Computed values

With PBEsol, we obtain for Al3CuLa(100) surface (I4mm) (film 6.4 angstroms in thickness) a work function of 3.86 eV.